Task: estimate the LAK on r2SCAN geometries result for an In atom (neighbours O at 2.11, 2.12, 2.15, 2.22, 2.24 and 2.42 Å; nearest metal Zn at 2.93 Å; 4.68 Å from the defect) at an O vacancy (charge +1; the missing O was bonded to 1 Ga and 3 Zn; nearest metals Ga at 1.9 Å, Zn at 2.1 Å, Zn at 2.8 Å, Zn at 3.1 Å and Ga at 3.3 Å) in amorphous InGaZnO4 generated with a cooling rate of 3 K/ps (remark: not checked against measurements; a learned potential made the glass; it may ionize in a larger cell; the isotropic part lacks core polarization; this form is never the stable one in HSE06).
Answer: ¹¹⁵In hyperfine tensor average (A_xx + A_yy + A_zz)/3 44.9 MHz, ¹¹⁵In hyperfine coupling tensor principal component (smallest in magnitude) 43.8 MHz, second-strongest principal hyperfine coupling to the indium-115 nucleus 44.1 MHz and strongest principal hyperfine coupling to the indium-115 nucleus 46.7 MHz